Calculated properties

WC predicts that monoclinic ordered CdS0.4Se0.2Te0.4 in C2/m, no. 12 (remark: doubtful: it includes the strain energy of another functional's geometry) has a formation enthalpy of -0.43 eV/atom.